DFT results

- interstitial H near the interface of amorphous Al2O3 on SnO(001), 5.3 Å into the SnO from interface 2, bonded to 1 O at charge +1, bonded to 2 Sn at charge -1: HSE06+D3(BJ) (remark: one site in one model; one charge is only metastable; this method missed its lab check) thermodynamic transition level ε(+1/-1) relative to the valence band maximum of amorphous Al2O3 3.77 eV, CTL (+1/-1) depth below the a-Al2O3 CBM 1.67 eV
- V_O plus 2 N replacing 2 neighboring O, near the a-Al2O3/a-SiO2 heterointerface, 1.2 Å into the amorphous Al2O3 from interface 1: TASK (remark: one site in one model; a metastable level in HSE06; includes a wider rearrangement of the stack; an unsure charge correction; the same calculation in HSE06 missed its lab check) thermodynamic transition level ε(-3/-4) relative to the valence band maximum of amorphous Al2O3 2.00 eV
- interstitial H near the interface of Al2O3 on cation-terminated In0.5Ga0.5As(001), 0.1 Å into the amorphous Al2O3 from interface 1, the upper cation-terminated (001) face of In0.5Ga0.5As against Al2O3, bonded to 1 O at charge +1, bonded to 1 O at charge -1: hybrid DFT (HSE06) (remark: one site in one model; one charge is only metastable; the H stays a proton, with its electrons on the stack's own atoms; its depth differs with its charge; this method missed its lab check) thermodynamic transition level ε(+1/-1) relative to the valence band maximum of amorphous Al2O3 3.42 eV, CTL (+1/-1) depth below the a-Al2O3 CBM 2.01 eV